Calculated properties

## bare, unpassivated (110) InP, C atom (bonded to H, O and 2 C) of intact adsorbed iPrOH, coverage 0.68 × 10¹⁴ cm⁻²
r2SCAN ΔSCF on r2SCAN+rVV10 geometries results
remark: its lab check passed, but had no case like this
EB(C 1s) (adsorbate-free surface E_vac = 0, calibrated to one experimental line): 291.83 eV

## Zn substituting for Al near the a-Al₂O₃/a-InGa₃Zn₂O₈ interface, 6-coordinated site (all O) in amorphous Al₂O₃, 5.2 Å away from interface 1
HSE06 hybrid DFT results
remark: one site in one model; this method missed its lab check; includes rebonding
optical (vertical) transition level ε_opt(0→-1) with respect to the valence band maximum of amorphous InGa₃Zn₂O₈: 3.09 eV
relaxation energy after the vertical transition from charge 0 to -1: 1.70 eV
total mass-weighted displacement, 0/-1: 7.7 amu^½ Å

## AuAl2 [Fm-3m], He trapped at a vacancy of Al, He next to 7 Al and 6 Au
RPBE on rescaled r2SCAN geometries results
remark: not checked against measurements; a site further from the vacancy may bind it more
Eb of interstitial He to the vacancy (no ZPE, Eb > 0 for attraction): 0.04 eV
He–vacancy binding energy (relative to interstitial He, positive for attraction, with r2SCAN ZPE correction): 0.05 eV

## F on O's site in amorphous Ga-Zn oxide (Ga:Zn = 1:2), mean over sites, Fermi level at the conduction band minimum, against ½F2 and ½O2
HSE06 (relaxed in HSE06) results
remark: a learned potential made the glass; not checked against measurements; some of its traps are shallow in r2SCAN, and may ionise in a larger cell
energy required to form the defect in charge state -1: 0.23 eV